First-principles data

* BaZn3ScGaO7 (P63mc), (11-20) surface, ending in half a plane of Zn2O4 over BaZnScGaO3, from the bulk band edges: r2SCAN ionization energy 6.17 eV
* NiTe5 (Cmmm): r2SCAN+rVV10 layer thickness between outermost nuclei 4.47 Å, layer spacing in the crystal 7.49 Å, shortest contact between layers 3.60 Å